[SCAN0] trigonal GaAl3SbAs3 in No. 156, (0001) biaxial strain, ε = +2.4%: calculated VBM–CBM gap = 1.28 eV
[DFT (PBEsol)] orthorhombic Mn2ZrCSi in No. 63, ↑↓↑↓ spin stacking of (100) planes: magnetic moment per atom = 0.00 μ_B/atom
[r2SCAN meta-GGA] monoclinic Cr8Co6PdPt in No. 10: volume = 12.3 Å³ per atom
[optB88-vdW] tetragonal Ti5WMn4 in No. 123: electronic density of states near the Fermi level (within about 0.2 eV) = 1.137 states/eV per atom